Computed values

Q: What does HSE06 give for the P(Si)-Hᵢ associate in zincblende SiC (3C polytype, charge +1, spin 1/2, about C3v symmetry, nucleus: P with 1 H at 1.72 Å and 3 C at 1.77 Å, part of the defect and with the most spin) (remark: this charge is never the stable one; the isotropic part lacks core polarization)?
A: The ³¹P A-tensor principal component of least magnitude is 181 MHz, the ³¹P principal hyperfine coupling constant (intermediate in magnitude) is 181 MHz and the largest-magnitude principal value of the ³¹P hyperfine tensor is 730 MHz.

Task: estimate the HSE06 result for the O(P)-v(Ga) associate in zincblende GaP (F4̄3m, no. 216) (charge -1, spin 1/2, about C1 symmetry, nucleus: P with 4 Ga at 2.36 to 2.41 Å, 3.97 Å from the atom with the most spin) (remark: the isotropic part lacks core polarization).
Answer: ³¹P A-tensor principal component of least magnitude 20.1 MHz, ³¹P principal hyperfine coupling constant (intermediate in magnitude) 21.1 MHz and largest-magnitude principal value of the ³¹P hyperfine tensor 68.3 MHz

Q: What does HSE06 give for the P(Si)-P(Si) associate in orthorhombic Si₂N₂O (Cmc2₁, no. 36) (charge -1, spin 1/2, about C1 symmetry, nucleus: P with 3 N at 1.53 to 1.69 Å and 1 O at 1.59 Å, part of the defect, 4.84 Å from the atom with the most spin) (remark: this charge is never the stable one; the isotropic part lacks core polarization)?
A: The ³¹P A-tensor principal component of least magnitude is 0.20 MHz, the ³¹P principal hyperfine coupling constant (intermediate in magnitude) is -0.51 MHz and the largest-magnitude principal value of the ³¹P hyperfine tensor is -0.52 MHz.

Task: estimate the HSE06 result for the C(P)-v(P) associate in cubic InP (F4̄3m, no. 216) (charge +1, spin 1/2, about Cs symmetry, nucleus: P with 4 In at 2.53 to 2.58 Å, 2.53 Å from the atom with the most spin) (remark: this charge is never the stable one; the isotropic part lacks core polarization).
Answer: ³¹P A-tensor principal component of least magnitude 16.2 MHz, ³¹P principal hyperfine coupling constant (intermediate in magnitude) 17.9 MHz and largest-magnitude principal value of the ³¹P hyperfine tensor 56.9 MHz